Within optB88-vdW//rev-vdW-DF2, the reaction SiH3CH3* → CH3* + SiH3* on Si-terminated MnP-type RhSi(011) (axes b < a < c) precovered with 20.2 Rh per nm² (surface cell area 1.58 nm²) (remark: the same calculation in rev-vdW-DF2 missed its lab check on clean surfaces' barriers; the path may rise further; only an estimate, as no saddle converged; further bonds break past the saddle) is found to have a reverse activation energy relative to the separately adsorbed products of 1.44 eV and an apparent activation energy relative to the gas-phase reactant of -1.10 eV.
The Ge_C–V_C center in diamond (C) (q = 0, S = 1, approximate D3d symmetry) was studied in r²SCAN on HSE06 geometries, where its net unpaired spin on all carbon atoms combined equals 2.02 electrons and its net unpaired spin on all germanium atoms combined equals -0.02 electrons.
the aqueous-phase reaction of HF plus H3PO4 with the low-k SiCOH model cluster Si(CH3)(OH)2–OSi(OH)3 that breaks the Si–O bond (3 extra explicit H2O, [preassociated etchant] = 1 M, associative mechanism) was studied in ωB97M-V/C-PCM//B3LYP-D4 (remark: this method missed its lab check; the change with temperature is unreliable), where its common logarithm of the transition-state theory (TST) rate per bond per second with 1 molar pre-associated etchant at 80 °C equals 0.1 and its common logarithm of the transition-state theory (TST) rate per bond per second with 1 molar pre-associated etchant at 160 °C equals 0.0.
Within optB88-vdW on rev-vdW-DF2 geometries, an ordered monolayer of the sulfonic acid C18H38O3S (R-SO3H → RSO3* + ½ H2, R = octadecyl) on bare Al(111) (3.63 molecules per nm², 1 per cell) (remark: not checked against measurements; noisy by about 0.05 eV) is found to have a substrate work function before coating of 4.23 eV.
Within DFT-LDA, Co solute at the fcc Rh Σ3 (112)[1-10] STGB (taking the place of rhodium atoms, 5.65 solute atoms per square nanometre) is found to have a magnetic moment of the Co solute of 1.38 μB.
Within PBEsol on HSE06 geometries, the In_Hf–Ta_Hf center in monoclinic HfO2 in P21/c (charge +1, spin 1/2, about C1 symmetry, nucleus: Ta with 7 O at 1.93 to 2.25 Å, part of the defect, 3.71 Å from the atom with the most spin) (remark: transition-metal guests' couplings missed their lab check; the PAW potential made test molecules' isotropic parts too large; the isotropic part lacks core polarization) is found to have an isotropic hyperfine interaction parameter for tantalum-181 of -6.42 MHz.
A C atom (in a molecule with no bond to the surface; bonded to 3 H and O) of intact adsorbed MeOH on amorphous Si3N4 surface with 4.3 NH2 and 4.3 NH groups per nm² (surface coverage 0.86 nm⁻²) was studied in r²SCAN on r²SCAN+rVV10 geometries (remark: one small patch, and a learned potential made the glass; the surface is metastable, as it has a lower form), where its ground-state Bader charge of C equals 0.53 e, its final-state partial charge on C from Bader analysis, including the charge of the core hole equals -0.56 e and its number of electrons gained by the adsorbate on core-hole formation from Bader analysis, which overestimates the charge transfer equals 0.09.
a single Zn adatom on clean GaAs(110) was studied in r²SCAN+rVV10, where its shortest adatom–As bond length at the saddle point of the hop with the lowest activation energy equals 2.71 Å, its height h at the TS of the most favorable hop, above the top atom of the clean surface equals 0.72 Å, its net Bader charge at the saddle point of the lowest-energy hopping path equals 0.12 e and its unsigned Hirshfeld spin moment of the adatom in the transition state for the easiest hop equals 0.00 μB.
the bond-breaking step (CH3)3CNH2* → CH3C(CH2)(CH3)NH2* + H* on fluorine-precovered ruthenium (0001), 11.8 F nm⁻² (surface cell area 1.02 nm²) was studied in harmonic transition-state theory on rev-vdW-DF2 (remark: this method missed its lab check on clean surfaces' barriers; the barrier may be too high, as the path starts above the reactants' lowest state; any barrier to entering the layer is left out; may be too fast, as any rise to the separated fragments isn't counted), where its log10(sr) at 300 °C, with sr the reactive sticking coefficient without blocking by the layer equals -1.0.
Al-N bond breaking by HCl(aq) in AlN modeled as an Al(OH)2(H2O)-NHAl(OH)2(H2O) cluster (etchant conc. 1 M, its parts pre-associated, 3 added explicit waters, alternate to the lowest path located, metal takes up the entering group first) was studied in DLPNO-CCSD(T)/CBS//B3LYP-D4 plus ωB97M-V/SMD solvation (remark: this method missed its lab check; the metal has fewer neighbors than in many solids, so may react far more easily than its film; the metal may hold too few waters; ωB97M-V's barriers on metals are below measured ones; forms with a further bridge, which can be much lower, were left out), where its largest free energy barrier at 25 °C measured from the reactants or any preceding minimum equals 64.1 kJ/mol.
The As_Ge–V_Ge center in Ge (at the measured lattice, charge 0, spin 1/2, about Cs symmetry, nucleus: Ge with 4 Ge at 2.44 to 2.47 Å, 4.19 Å from the atom with the most spin, mean of 2 alike) was studied in PBEsol on HSE06 geometries (remark: probably depends on the cell's size; sensitive to the k-mesh), where its Voronoi atomic spin population ρ equals 0.031 electrons.
Within r²SCAN+rVV10 with HSE06 band edges, O on Te's site in Mg3CdTe4 in P-43m (an ordered alloy) (remark: spin-orbit coupling matters here, and is left out; a charge may not be stable; may be too deep; the host's gap may be too narrow) is found to have a (-/2-) CTL above the VBM of 2.62 eV and a (-/2-) CTL below the CBM of 0.13 eV.
Within DD-r²SCAN, the N_O–H_i center in α-quartz SiO2 (spin-polarized, total moment 1 μB at charge state +1 and 0 μB at charge state 0) (remark: such barriers missed their lab check, and real ones can be far lower) is found to have a classical activation energy for hole capture at charge 0, from the CC diagram of 0.45 eV and an Eb (Marcus), hole capture, q = 0 of 0.35 eV.
Within PBEsol on HSE06 geometries, the Zr_Al–Zr_Al center in AlN (aluminum nitride) (charge +1, spin 1/2, about Cs symmetry, nucleus: Zr with 4 N at 2.04 to 2.09 Å, part of the defect and with the most spin, mean of 2 alike) is found to have a Voronoi atomic spin population ρ of 0.281 electrons.
Within PBEsol on r²SCAN+rVV10 geometries, a short-circuited TiN(111)/Al0.67Sc0.33N(0001)/TiN(111) capacitor with a wurtzite film and Ti-terminated electrodes (8 cation planes thick, ordered alloy with zigzag chains of the rarer cation, rock-salt TiN strained to fit the film, single domain, with 1/3 F added for each outermost cation at its top interface) (remark: not checked against measurements; the electrode is strained by up to 5.6%; an interface reacted) is found to have an energy difference between polarization states (up minus down) of -0.46 J m⁻².
Within DD-PBE0 on HSE06 geometries, a Mn_Al center in alpha-Al2O3 in R-3c (charge +1, spin 3/2, about C3 symmetry, nucleus: Al with 6 O at 1.83 to 2.02 Å, 2.66 Å from the atom with the most spin) (remark: the isotropic part lacks core polarization) is found to have an isotropic hyperfine parameter a for ²⁷Al of 1.81 MHz and a ²⁷Al anisotropic hyperfine constant b (A∥ = a + 2b) of 1.08 MHz.
Within DFT (PBEsol), a single Co adatom at a B step (with a triangular microfacet) of Os(0001) (remark: the same calculation in r2SCAN+rVV10 missed its lab check on metal adatoms) is found to have an energy change on adsorbing a free atom at the step's foot (negative if bound) of -5.482 eV.
Within DFT (r2SCAN), a V_O filled by one H in amorphous In-Sn-O, In:Sn = 5:1 (site average) (remark: a learned potential made the glass; not checked against measurements; in r2SCAN it would probably ionise first at most sites) is found to have a lowest Em for one H jump from metal to metal, charge +1 of 1.69 eV.
Within ωB97M-V//ωB97X-D3(BJ), gaseous BPhCl2 (name: dichloro(phenyl)borane) is found to have a carbon 2p content of the orbital vacated by vertical electron removal of 98 % and a root-mean-square radius of the orbital emptied on vertical ionisation of 1.8 Å.
An O atom (neighbours Zn at 1.90 Å (which has 4 O), Zn at 1.96 Å (4 O), Zn at 1.98 Å (3 O), Zn at 2.01 Å (4 O); H at 2.27 Å; 2.27 Å from the defect) at interstitial H (charge -1; as H on metal; nearest metals Zn at 1.6 Å, Zn at 1.7 Å, Zn at 2.4 Å, Zn at 2.5 Å and In at 3.1 Å) in non-crystalline In-Zn oxide of metal composition In:Zn = 1:5 was studied in LAK ΔSCF on r²SCAN geometries (remark: not checked against measurements; a learned potential made the glass; usually not the lowest form at this charge; without the cell's charged background, about 0.2 eV higher per unit of positive charge), where its ΔBE(O 1s) relative to the O mean in the defect-free film equals 0.11 eV.
Within r²SCAN+rVV10, the removal of one surface atom as H2O(g) on initially bare a-InGaZnO4 with 3.4 HF adsorbed per nm² (1.16 nm² surface cell) (remark: not checked against measurements; a rebuilt layer, which a real surface needn't reach; an upper bound; one patch of a glass that a learned potential made) is found to have an energy of removal at the most favourable site found, using surface ligands where any are needed of 2.30 eV.
Within DFT (PBEsol), the band of the Ge-H stretch of GeH bonded to Ge and two Si (one mode per cell) at the reacting site after the step O-H* + SiMe3(NMe2) → O-SiMe3* + HNMe2 on Si0.5Ge0.5(100) with OH bonded to each dimer's Si and H bonded to its Ge, alternating from side to side along the dimer row (cell area 1.2 nm²) (remark: not checked against measurements; one random arrangement of the alloy; the product may have lower forms) is found to have an infrared band strength per cell for out-of-plane polarisation of 23 km/mol.
Within LAK on r²SCAN geometries, an O atom (bonded to 4 Zn at 1.91 to 2.07 Å) in amorphous Ga-Zn oxide (Ga:Zn = 1:5) (defect-free, quenched sample 4) (remark: such values missed their lab check; a learned potential made the glass) is found to have a ¹⁷O quadrupolar coupling constant C_Q of -1.94 MHz.
Within DFT (r2SCAN), antimony diffusion via vacancies in Ru-Al compound RuAl in Pm-3m (starting from Sb_Ru + V_Ru, lowest-energy pair with Sb moved to the Al site) (remark: not checked against measurements; may not be converged with the cell's size; the host rearranges differently round the pair and the lone vacancy) is found to have a solute–vacancy binding energy (positive = attractive) of 0.65 eV.